First-principles data

hexagonal Zr3Al3C5 (space group P63/mmc), at 3 gigapascals / DFT-PBEsol / electronic DOS in a window of about ±0.4 eV centered on the Fermi energy 0.094 states/eV per atom
monoclinic WMo2VTe8 (space group Pm), biaxial ε_∥ = -1.2%, (001) plane / r²SCAN+rVV10 / electronic DOS in a window of about ±0.4 eV centered on the Fermi energy 0.357 states/eV per atom / strain energy 3.322 meV/atom / average in-plane stress (tensile positive) -1.690 GPa
trigonal TaWMo2Se8 (space group P3m1), biaxial ε_∥ = -1%, (0001) plane / GFN1-xTB (tight binding) / electronic DOS in a window of about ±0.4 eV centered on the Fermi energy 0.291 states/eV per atom / strain energy 2.079 meV/atom / average in-plane stress (tensile positive) -1.761 GPa
Sb4GaAlAs6 (space group P3m1) / DFT-PBE / electronic DOS in a window of about ±0.4 eV centered on the Fermi energy 0.310 states/eV per atom
hexagonal Ta5Si3, biaxial ε_∥ = -1%, (0001) plane / r²SCAN+rVV10 / electronic DOS in a window of about ±0.4 eV centered on the Fermi energy 0.560 states/eV per atom
trigonal ordered Sn1.5Ge0.5C (space group P3m1), biaxial ε_∥ = -1.2%, (0001) plane / DFT-PBE / electronic DOS in a window of about ±0.4 eV centered on the Fermi energy 0.217 states/eV per atom
orthorhombic Ca2Ir2O5 (space group Pbam) / DFT-r2SCAN / electronic DOS in a window of about ±0.4 eV centered on the Fermi energy 0.523 states/eV per atom
W2Hf2SeSTe6 (space group Pm), on the lattice of W2Mo2SeSTe6 / DFT (LDA) / electronic DOS in a window of about ±0.4 eV centered on the Fermi energy 0.442 states/eV per atom
C14 TiZn2, biaxial ε_∥ = +1.5%, (0001) plane / BLYP (remark: doubtful) / electronic DOS in a window of about ±0.4 eV centered on the Fermi energy 1.162 states/eV per atom
hexagonal NbWV2S8 (space group P-6m2), spin-restricted / DFT (LDA) (remark: doubtful) / electronic DOS in a window of about ±0.4 eV centered on the Fermi energy 0.556 states/eV per atom
Lu2CoRu5B4 (space group Cmmm), -1% biaxial strain in the (010) plane / DFT-PBE / electronic DOS in a window of about ±0.4 eV centered on the Fermi energy 0.624 states/eV per atom
orthorhombic WFeCo2P2 (space group Pmc21), -4.5% biaxial (001) strain at constant perpendicular cell length / DFT-PBE / electronic DOS in a window of about ±0.4 eV centered on the Fermi energy 0.697 states/eV per atom / spin polarization ratio near the Fermi energy -9.35 % / maximum local spin moment 1.746 Bohr magnetons / average in-plane stress (tensile positive) -32.24 GPa